compound, symmetry, case, method, remark, result
tetragonal BaTiO3, P4mm, Co on Ba's site, HSE, the perfect host is probably unstable at 0 K, "distance from the Co atom to its nearest neighbour, O (charge +3) 1.84 Å; displacement of the Co atom from the lattice site (charge +3) 1.41 Å; distance from the Co atom to its nearest neighbour, O (charge +1) 1.83 Å; displacement of the Co atom from the lattice site (charge +1) 1.44 Å; distance from the Co atom to its nearest neighbour, O (charge 0) 2.02 Å; displacement of the Co atom from the lattice site (charge 0) 1.16 Å"
tetragonal PbTiO3, P4mm, Co on Ti's site, HSE, -, "distance from the Co atom to its nearest neighbour, O (charge -1) 1.73 Å; displacement of the Co atom from the lattice site (charge -1) 0.13 Å; distance from the Co atom to its nearest neighbour, O (charge -2) 1.97 Å; displacement of the Co atom from the lattice site (charge -2) 0.10 Å"